DFT results

Compound, Space group, Method, Result
Ag3TeSe, R-3m, r²SCAN+rVV10, mean Bader atomic volume of silver 24.8 Å^3; mean Bader atomic volume of tellurium 33.2 Å^3; mean Bader atomic volume of selenium 28.5 Å^3
CaRu4B4, P4_2/nmc, r²SCAN, mean Bader atomic volume of calcium 11.4 Å^3; mean Bader atomic volume of ruthenium 14.9 Å^3; mean Bader atomic volume of boron 8.2 Å^3